Task: estimate the r2SCAN+rVV10 result for ZnScInSe₄ (space group No. 15).
Answer: volume 26 A^3/atom

Task: estimate the r²SCAN result for B2O2S (space group I41).
Answer: volume 18 A^3/atom

Task: estimate the r2SCAN+U result for LiCuO₂ (space group No. 166).
Answer: volume 9 A^3/atom

Task: estimate the r2SCAN+rVV10 result for Hg2Zn3O5 (space group Pc).
Answer: volume 13 A^3/atom

Q: What does r2SCAN+rVV10 give for GeC (space group No. 12)?
A: The volume is 17 A^3/atom.

Q: What does rev-vdW-DF2 give for C₄₂H₂₂O₂N₆S₈ (space group No. 2)?
A: The volume is 11 A^3/atom.

Task: estimate the r²SCAN result for Co₈Ni₃ (space group No. 12).
Answer: volume 11 A^3/atom

Q: What does r2SCAN+rVV10 give for Sn₂O₄Se (space group No. 164)?
A: The volume is 16 A^3/atom.